{"formula": "NbCoGa₅", "sg": "P4/mmm", "xc": "BEEF-vdW", "net moment [μB per atom]": 0.0}